benitoite (BaO9Si3Ti); r2SCAN; square root of the c-axis mean-square displacement (MSD) of Ba at 298 K 0.131 Å; rms displacement of Ba perpendicular to c at 298 K 0.095 Å; square root of the c-axis mean-square displacement (MSD) of Ti at 298 K 0.062 Å; rms displacement of Ti perpendicular to c at 298 K 0.070 Å; square root of the c-axis mean-square displacement (MSD) of Si at 298 K 0.069 Å; rms displacement of Si perpendicular to c at 298 K 0.062 Å